| crystal | symmetry | functional | result |
|---|---|---|---|
| trirutile-type Li2TiF6 | - | r²SCAN | distance between the nearest titanium and fluorine atoms 1.87 angstrom; distance between the nearest lithium and fluorine atoms 2.00 angstrom |
| Pb5Zr3Ti2O15 | Cmm2 | r²SCAN | distance between the nearest titanium and oxygen atoms 1.75 angstrom; distance between the nearest zirconium and oxygen atoms 1.97 angstrom; distance between the nearest lead and oxygen atoms 2.47 angstrom |
| NiCoF4 | Cmmm | r²SCAN+U | distance between the nearest nickel and fluorine atoms 1.99 angstrom; distance between the nearest cobalt and fluorine atoms 2.03 angstrom |
| La13Gd3O24 | C2 | r²SCAN | distance between the nearest gadolinium and oxygen atoms 2.30 angstrom; distance between the nearest lanthanum and oxygen atoms 2.40 angstrom |
| BiCrO4F | C2/m | r²SCAN | distance between the nearest chromium and oxygen atoms 1.60 angstrom; distance between the nearest bismuth and fluorine atoms 2.20 angstrom |
| Ba2Ag(BO3)2 | C2/m | r²SCAN | distance between the nearest boron and oxygen atoms 1.35 angstrom; distance between the nearest silver and oxygen atoms 2.15 angstrom; distance between the nearest barium and oxygen atoms 2.66 angstrom |
| W3P | I-42m | r²SCAN | distance between the nearest tungsten and phosphorus atoms 2.43 angstrom |
| K2CdCr2O8·2H2O | P-1 | r²SCAN | distance between the nearest oxygen and hydrogen atoms 0.98 angstrom; distance between the nearest chromium and oxygen atoms 1.61 angstrom; distance between the nearest cadmium and oxygen atoms 2.26 angstrom; distance between the nearest potassium and oxygen atoms 2.75 angstrom |
| γ-TiH | P42/mmc | r²SCAN | distance between the nearest titanium and hydrogen atoms 1.86 angstrom |
| BaYb2NiO5 | Immm | r²SCAN+U | distance between the nearest nickel and oxygen atoms 1.87 angstrom; distance between the nearest ytterbium and oxygen atoms 2.21 angstrom; distance between the nearest barium and oxygen atoms 2.84 angstrom |
| La3CuSnS7 | P63 | r²SCAN | distance between the nearest copper and sulfur atoms 2.25 angstrom; distance between the nearest tin and sulfur atoms 2.36 angstrom; distance between the nearest lanthanum and sulfur atoms 2.85 angstrom |
| RbVCl3 | P63/mmc | r²SCAN+U+rVV10 | distance between the nearest vanadium and chlorine atoms 2.48 angstrom; distance between the nearest rubidium and chlorine atoms 3.49 angstrom |
| Ru2CrGe | Fm-3m | r²SCAN | distance between the nearest ruthenium and chromium atoms 2.58 angstrom; distance between the nearest ruthenium and germanium atoms 2.58 angstrom |
| Ba2SnSe3F2 | Pnma | r²SCAN+rVV10 | distance between the nearest tin and selenium atoms 2.49 angstrom; distance between the nearest barium and fluorine atoms 2.67 angstrom |
| CuSeO4 | Pnma | r²SCAN | distance between the nearest selenium and oxygen atoms 1.62 angstrom; distance between the nearest copper and oxygen atoms 1.91 angstrom |
| Ca3CrN3 | Cmcm | r²SCAN | distance between the nearest chromium and nitrogen atoms 1.75 angstrom; distance between the nearest calcium and nitrogen atoms 2.37 angstrom |
| ZnF3 | R-3c | r²SCAN | distance between the nearest zinc and fluorine atoms 1.92 angstrom |
| RbBO2 | R-3c | r²SCAN | distance between the nearest boron and oxygen atoms 1.32 angstrom; distance between the nearest rubidium and oxygen atoms 2.90 angstrom |
| SrLa3Mn3CrO12 | R3 | r²SCAN+U | distance between the nearest manganese and oxygen atoms 1.90 angstrom; distance between the nearest chromium and oxygen atoms 1.97 angstrom; distance between the nearest lanthanum and oxygen atoms 2.45 angstrom; distance between the nearest strontium and oxygen atoms 2.54 angstrom |
| CoPdF6 | R-3 | r²SCAN+U | distance between the nearest palladium and fluorine atoms 1.93 angstrom; distance between the nearest cobalt and fluorine atoms 2.00 angstrom |
| KPuO2(CO3) | P63/mmc | r²SCAN | distance between the nearest carbon and oxygen atoms 1.28 angstrom; distance between the nearest plutonium and oxygen atoms 1.80 angstrom; distance between the nearest potassium and oxygen atoms 2.99 angstrom |
| PbFCl-type LaSF | - | r²SCAN | distance between the nearest lanthanum and fluorine atoms 2.58 angstrom; distance between the nearest lanthanum and sulfur atoms 2.94 angstrom |
| monoclinic ZrF4 | - | r²SCAN | distance between the nearest zirconium and fluorine atoms 2.06 angstrom |
| Sr2As | I4/mmm | r²SCAN+rVV10 | distance between the nearest strontium and arsenic atoms 3.12 angstrom |